Simulation summary

Mg15In8SnP8N32 [P1, no. 1] by r2SCANh => calculated band gap 1.73 eV
Sn3(P2O7)2 [P21/c] by hybrid DFT (HSE06) => calculated band gap 4.93 eV
NaCl-type HfO by DFT (r2SCAN) => calculated band gap 0.00 eV
Zn3Mn2Ta4O16 [P1] by hybrid DFT (HSE06) => calculated band gap 3.21 eV
Zn32PoO16S15 [I-4, no. 82] by r2SCANh => calculated band gap 1.81 eV
delta-Ni2Si by hybrid DFT (HSE06) => calculated band gap 0.00 eV; vs expt.: band gap = 0 eV (metallic, no gap)
LiCdInSe3 [P21, no. 4] by hybrid DFT (HSE06) => calculated band gap 2.28 eV
Bi4Ti3O12 [Cc] by hybrid DFT (HSE06) => calculated band gap 3.79 eV; vs expt.: Bi4Ti3O12 (phase not stated): band gap = 3.1 eV